loss of one F atom from adsorbed AlFI2 to the Al/Co-terminated CoAl(110) surface, leaving AlI2* and F*; r²SCAN+rVV10//rev-vdW-DF2 (remark: the same calculation in rev-vdW-DF2 missed its lab check; an adsorbate has partly split; the energy of spin polarization is rev-vdW-DF2's; the barrier may be too low, as DFT didn't follow the whole path; the slab's lower magnetic state isn't used); energy barrier for the surface reaction from the adsorbed initial state 2.03 eV
the reaction Rh(cyclo[CH2CHCHCHCHCH])(MeCp)* → Rh(MeCp)* + cyclo[CH2CHCHCHCHCH]* on Rh(111); rev-vdW-DF2 (remark: this method missed its lab check; the barrier may be too low, as DFT didn't follow the whole path; the barrier may be far too high, as the path may not begin at the reactant's lowest pose); energy barrier for the surface reaction from the adsorbed initial state 0.65 eV
the reaction CHC* → C2* + H* on Mo/N-terminated β-Mo2N(001); rev-vdW-DF2 (remark: this method missed its lab check); energy barrier for the surface reaction from the adsorbed initial state 1.06 eV
PH3* → PH2* + H* on the Si-terminated NiSi2(111) surface; RPBE//rev-vdW-DF2; energy barrier for the surface reaction from the adsorbed initial state 0.38 eV; TS energy vs. gas-phase reactant 0.43 eV
RuCl(CO)2* → Ru(CO)2* + Cl* on the Al-terminated RuAl(100) surface; optB88-vdW//rev-vdW-DF2 (remark: the same calculation in rev-vdW-DF2 missed its lab check); energy barrier for the surface reaction from the adsorbed initial state 0.19 eV
reaction Ru(cymene)(chd)* → Ru(cyclo[CH2CHCHCHCHCH])(cymene)* + H* on Ru(0001), chd: 1,3-cyclohexadiene, cymene: p-cymene; RPBE//rev-vdW-DF2 (remark: the reactant is unbound in this method, so this means little); energy barrier for the surface reaction from the adsorbed initial state 0.16 eV
the reaction CF* → C* + F* on Co(0001); r²SCAN+rVV10//rev-vdW-DF2 (remark: the same calculation in rev-vdW-DF2 missed its lab check); energy barrier for the surface reaction from the adsorbed initial state 1.29 eV
elementary step CH3CH* + * → CH2CH* + H* on Mo(321); rev-vdW-DF2 (remark: this method missed its lab check); energy barrier for the surface reaction from the adsorbed initial state 0.19 eV
bond scission in adsorbed HCO yielding CO* + H* on the Si/Ti-terminated (131) plane of the C54 polymorph of TiSi2 (Miller indices for a < b < c); optB88-vdW//rev-vdW-DF2 (remark: the same calculation in rev-vdW-DF2 missed its lab check); energy barrier for the surface reaction from the adsorbed initial state 0.69 eV
elementary step CH2C(O)CHC(O)O* + * → CH2C(O)CHCO* + O* on Cu(111); r²SCAN+rVV10//rev-vdW-DF2 (remark: the same calculation in rev-vdW-DF2 missed its lab check); energy barrier for the surface reaction from the adsorbed initial state 1.31 eV
the reaction Ti(C6H6)* → Ti(cyclo[CCHCHCHCHCH])* + H* on Al-terminated Al3Ti(110); optB88-vdW//rev-vdW-DF2 (remark: the same calculation in rev-vdW-DF2 missed its lab check); energy barrier for the surface reaction from the adsorbed initial state 1.82 eV
loss of one Cl atom from adsorbed AlClI3 to the Al/Ir-terminated IrAl(110) surface, leaving AlI3* and Cl*; RPBE//rev-vdW-DF2 (remark: a bond is so stretched that an adsorbate may be little more than its pieces; the path may rise further; the barrier may be far too high, as the path may not begin at the reactant's lowest pose; only an estimate, as no saddle converged); energy barrier for the surface reaction from the adsorbed initial state 1.25 eV
reaction Ti(N(CH3)2)* → Ti(CH3NCH2)* + H* on N/Ti-terminated TiN(100); r²SCAN+rVV10//rev-vdW-DF2 (remark: the same calculation in rev-vdW-DF2 missed its lab check; the barrier may be too low, as DFT didn't follow the whole path; the top lies below the separated reactants or products); energy barrier for the surface reaction from the adsorbed initial state 0.50 eV
loss of one O atom from adsorbed CH3O to the Al/Ni-terminated NiAl(110) surface, leaving CH3* and O*; optB88-vdW//rev-vdW-DF2 (remark: the same calculation in rev-vdW-DF2 missed its lab check); energy barrier for the surface reaction from the adsorbed initial state 1.43 eV
dissociation of adsorbed TiBr4 into adsorbed TiBr3 and an adsorbed Br atom on Al-terminated γ-TiAl(110); optB88-vdW//rev-vdW-DF2 (remark: the same calculation in rev-vdW-DF2 missed its lab check); energy barrier for the surface reaction from the adsorbed initial state 0.37 eV; TS energy vs. gas-phase reactant -2.05 eV
*CH3CHCH2 → *CH3CCH2 + *H on t-WSi2(112) (tetragonal phase, Si-terminated); optB88-vdW//rev-vdW-DF2 (remark: the same calculation in rev-vdW-DF2 missed its lab check); energy barrier for the surface reaction from the adsorbed initial state 1.31 eV; TS energy vs. gas-phase reactant -0.01 eV
loss of one F atom from adsorbed AlClF to the Al/Rh-terminated RhAl(110) surface, leaving AlCl* and F*; r²SCAN+rVV10//rev-vdW-DF2 (remark: the same calculation in rev-vdW-DF2 missed its lab check); energy barrier for the surface reaction from the adsorbed initial state 0.97 eV
Ta(NH3)Cl(ads) → Ta(NH2)Cl(ads) + H(ads) on ε-TaN(10-11) (N termination); rev-vdW-DF2 (remark: this method missed its lab check); energy barrier for the surface reaction from the adsorbed initial state 0.52 eV
decomposition of adsorbed C2H2 to 2 CH* on tetragonal MoSi2(112) terminated by Si; RPBE//rev-vdW-DF2 (remark: the surface itself rearranges); energy barrier for the surface reaction from the adsorbed initial state 1.12 eV; TS energy vs. gas-phase reactant -0.52 eV
reaction Ti(N(CH3)2)(Cp)* → Ti(N(CH3)2)* + (Cp)* on Si-terminated TiSi(210) (axes b < c < a); optB88-vdW//rev-vdW-DF2 (remark: the same calculation in rev-vdW-DF2 missed its lab check); energy barrier for the surface reaction from the adsorbed initial state 2.11 eV
reaction Al(CH3CH(CH2)CH3)2(CH3O)* → Al(CH3CH(CH2)CH3)(CH3O)* + CH3CH(CH2)CH3* on Al-terminated Al3Ta(110); optB88-vdW//rev-vdW-DF2 (remark: the same calculation in rev-vdW-DF2 missed its lab check; a bond is so stretched that an adsorbate may be little more than its pieces; the path may not begin at the reactant's pose; the top lies below the separated reactants or products); energy barrier for the surface reaction from the adsorbed initial state 0.14 eV
reaction Ni(tmeda)Cl2* → Ni(CH3N(CH2)CH2CH2N(CH3)CH3)Cl2* + H* on Ni/Si-terminated NiSi(111), tmeda: tetramethylethylenediamine; RPBE//rev-vdW-DF2 (remark: may be bound too weakly, as this method favours another spin; it probably has a faster way to split); energy barrier for the surface reaction from the adsorbed initial state 1.93 eV; TS energy vs. gas-phase reactant 1.44 eV
elementary step CH3C(CH)OH* + * → CH2C(CH)OH* + H* on Ni(111); r²SCAN+rVV10//rev-vdW-DF2 (remark: the same calculation in rev-vdW-DF2 missed its lab check); energy barrier for the surface reaction from the adsorbed initial state 0.71 eV
the reaction SiHI3* → SiHI2* + I* on Si-terminated CoSi2(111); optB88-vdW//rev-vdW-DF2 (remark: the same calculation in rev-vdW-DF2 missed its lab check); energy barrier for the surface reaction from the adsorbed initial state 0.48 eV; TS energy vs. gas-phase reactant -0.32 eV